First-principles data

Li2TlICl2 (I-42m) by rMS-RPBEl (remark: doubtful) => electron band mass 0.86 mₑ
Mg₆O₅Se (C2/m, #12) by GGA-PBEsol => electron band mass 0.28 mₑ
Li₄CuBr₅ (R3m, #160) by GGA-PBEsol => electron band mass 0.33 mₑ
C₁₂H₁₂N₂Te₂ (P1̄, #2), -1.2% uniaxial strain along [001] by rVV10 (remark: doubtful: the cell may not be fully relaxed) => electron band mass 1.00 mₑ
W₂Mo₂SSe₇ (P3m1, #156) by r2SCAN+rVV10 => electron band mass 0.67 mₑ
C₂₀H₁₆Br₂ (P1̄, #2), +0.8% biaxial strain in the (001) plane by r2SCAN+rVV10 (remark: doubtful) => electron band mass 1.56 mₑ
Cs2PdHg2Cl8 (C2/m), on the lattice of Rb2PdHg2Cl8 by HSE => electron band mass 1.84 mₑ
C6Cl4O2 (P21/c) by GAM (remark: doubtful) => electron band mass 5.09 mₑ
C28H12F4N4O2S2 (P-1) by DFT-LDA (remark: doubtful: the gap is so narrow that the bands may be inverted) => electron band mass 2.12 mₑ
BaPd₂S₄ (P2₁/m, #11) by GGA-PBEsol => electron band mass 1.02 mₑ
Al₂STe₂ (Imm2, #44) by r²SCAN (remark: doubtful) => electron band mass 0.37 mₑ
CdTe2O5 (C2/c) by GGA-PBEsol => electron band mass 0.39 mₑ